| compound | system | theory | copper–oxo bond distance [Å] | minimum Cu–O(H2O) bond distance [Å] | largest Cu–O_w bond distance [Å] |
|---|---|---|---|---|---|
| aqueous [CuO(H₂O)₄]⁺ ion | square pyramidal, triplet | B3LYP-D4/C-PCM with no outer waters | 1.853 | 2.031 | 2.269 |